First-principles data

crystal; space group; system; theory; remark; result
Zr7Ni8Sn4Sb4; I-4m2, No. 119; -; r2SCAN+rVV10; -; cell volume per atom 19.4 Å3/atom
SrSmTl2; P4/mmm; (111) surface; RPBE; on (111), next to Sm, Sr and Tl; "RPBE activation energy for N2 dissociation from the gas phase 1.93 eV; RPBE activation energy for N2* dissociation 2.18 eV; N2 dissociation TS energy (RPBE) 1.93 eV"
Th2Tc3CoSi4; Ibam, No. 72; (123) surface, spin-unpolarized; r²SCAN; -; surface energy γ 1.78 J m-2
Li10Ca2O7; P-3m1, No. 164; -; r²SCAN; -; formation energy -2.23 eV/atom
cubic BaNbO3; -; (210) surface; r2SCAN+rVV10; -; vacuum work function 2.19 eV
Ba4TaN4; C2/c, No. 15; -; r²SCAN; -; theoretical band gap 0.43 eV
Tl2LaHoO6; Pc; -; HSE; 4f levels left out; theoretical band gap 2.22 eV
BaNi2P4; Immm, No. 71; -; r²SCAN; -; "shear modulus 55 GPa; tensile modulus 141 GPa"